r²SCAN gives CoIrSb₆ [C2/m, No. 12] a me*[100] of 0.083 m_0, an effective electron mass along c* of 0.20 m_0 and a me* along b of 0.42 m_0.
r²SCAN+U+rVV10 gives V3TeCl7 [P3m1] a Vzz(V) of 6.97 ×10²¹ V/m², an EFG asymmetry parameter η at the V site of 0.06, a modulus of the vanadium nuclear quadrupole coupling e²Qq/h of 8.77 MHz, a max. NQR freq. (V) of 1.88 MHz, a Vzz(Te) of -3.63 ×10²¹ V/m² and an EFG asymmetry parameter η at the Te site of 0.07.
r²SCAN predicts that LaAuInGa₂ [Imm2, No. 44] has an electron occupation of the 4p subshell per gallium atom of 2.2 and a normalized first moment of the occupied Ga 4p projected density of states about EF of -3.18 eV.
r²SCAN predicts that Sc₆RhO₁₂ [R-3, No. 148] has a Curie–Weiss temperature of 16 K.
HSE predicts that Tl2InGaI4 [P2/m] has a theoretical minimum direct energy gap of 1.81 eV, a theoretical E_gap with SO coupling of 1.59 eV and a theoretical lowest direct bandgap including spin-orbit interaction of 1.61 eV.
r²SCAN gives MgIrSn [Pnma] an atomic volume of 20.7 Å³/atom.
r²SCAN predicts that Ti₃Pd₂Pt [P4/mmm, No. 123] has an avg. Bader vol. (Ti) of 10.5 Å^3, an avg. Bader vol. (Pd) of 20.0 Å^3 and an avg. Bader vol. (Pt) of 21.1 Å^3.
r²SCAN+rVV10 predicts that BaSnTe₂ [P4/mmm, No. 123] has an effective hole mass parallel to the ab plane of 0.12 m_0 and a hole effective mass along c of 0.25 m_0.
r²SCAN predicts that BaMg₄Ag₄ [I4/m, No. 87] has an elastic tensor component C16 of -0.8 GPa.
r²SCAN+rVV10 gives BiPaCl₂F₆ [Pmmn, No. 59] a ΔE_hull of 61 meV per atom, a cohesion energy of 4.79 eV atom⁻¹, a calculated density of 5.50 g cm⁻³ and a ΔHf (incl. SOC) of -3.019 eV atom⁻¹.
r²SCAN+rVV10 predicts that Tl₂Ag₂PaSe₄ [C2/m, No. 12] has a hole effective mass along [010] of 36 m_0.
r²SCAN predicts that Ca₂Ni₃AuGe₄ [P-4m2, No. 115] has an atomic volume of 17.0 Å³/atom.
r²SCAN predicts that Ag2Po [P21/c] has an average QTAIM charge of Ag of 0.09 e and an average QTAIM charge of Po of -0.18 e.
HSE predicts that Ni₄FeS₄ [I-42m, No. 121] has a theoretical bandgap energy of 0.00 eV.
r²SCAN gives GaAlSn [P2₁/m, No. 11] an electron occupation of the 5s subshell per tin atom of 1.5, a normalized first moment of the occupied Sn 5s projected density of states about EF of -6.89 eV, an electron occupation of the 5p subshell per tin atom of 2.4 and a normalized first moment of the occupied Sn 5p projected density of states about EF of -3.02 eV.
r²SCAN+U gives MnHfSb2O8 [Cmmm] a conduction-band density-of-states effective mass of 0.38 m_0, an effective density of states in the conduction band at 300 K of 5.9e+18 cm⁻³, a ΔE to next CB (same spin) of 2.07 eV, an effective mass of a hole (m*h) of 8.5 m_0, a hole DOS effective mass of 8.9 m_0 and a valence band effective density of states Nv at 300 K of 6.7e+20 cm⁻³.